Calculated properties

r²SCAN+U run on FeGe2O4 (P4122) finished: electron effective mass mn* (density of states) = 0.50 m_e, effective density of states for electrons at T = 300 K = 8.8e+18 cm^-3, energy distance to the next-lowest conduction band with the same spin orientation = 0.59 eV, separation between Ec↑ and Ec↓ = 0.22 eV, hole effective mass mh* = 1.5 m_e, hole DOS mass mdh = 1.8 m_e
r²SCAN+U run on CrNbO4 (Pbcn) finished: electron effective mass mn* (density of states) = 6.7 m_e, effective density of states for electrons at T = 300 K = 4.3e+20 cm^-3, energy distance to the next-lowest conduction band with the same spin orientation = 0.00 eV, separation between Ec↑ and Ec↓ = 0.20 eV, hole effective mass mh* = 2.6 m_e, hole DOS mass mdh = 1.6 m_e